Computed values

Experiment gives InS (Pnnm) a density of 5.18 g/cm³.
Task: estimate the PBE+D3(BJ) result for InS in P63/mmc.
Answer: lattice constant a 3.884 Å, unit-cell edge length c 16.16 Å, calculated density 4.621 g/cc, mean nearest-neighbour (NN) spacing 2.535 Å and avg. interlayer spacing 8.079 Å